Ra2AtBrF2 [P4mm] by r2SCAN with spin–orbit coupling -> valence spin splitting 0.00 meV, conduction spin splitting 0.00 meV
CsLiMnS2 [I-4m2] by r²SCAN -> electron density of states mass 3.6 m_e, effective density of conduction states at 300 K 1.7e+20 per cm³, distance to the next conduction band of its spin 0.00 eV, hole mass 1.4 m_e, hole density of states mass 1.3 m_e, effective density of valence states at 300 K 3.6e+19 per cm³
LaAgPF [P4/nmm] by r²SCAN -> field gradient Vzz (P) 3.92 ×10²¹ V/m², field gradient's asymmetry (P) 0.00, field gradient Vzz (F) 0.94 ×10²¹ V/m², field gradient's asymmetry (F) 0.00
Y6NiSe3S2 [C2/m] by r²SCAN -> bulk modulus 74 GPa
SrAu3Be [P4/nmm] by r²SCAN -> states at Fermi level with spin-orbit coupling 0.32 per eV per atom
Sc3NbMn8 [P1] by r²SCAN -> volume 16.3 Å³ per atom
Ca6Pb2NH [Fm-3m] by r²SCAN -> mean Bader basin volume (Ca) 15.4 Å³, mean Bader basin volume (Pb) 57.5 Å³, mean Bader basin volume (N) 18.7 Å³, mean Bader basin volume (H) 13.9 Å³
Ba2PtAu3 [Pmm2] by r²SCAN -> nearest neighbours (Pt–Au) 2.70 Å, nearest neighbours (Au–Au) 2.77 Å, nearest neighbours (Ba–Au) 3.38 Å, nearest neighbours (Ba–Pt) 3.38 Å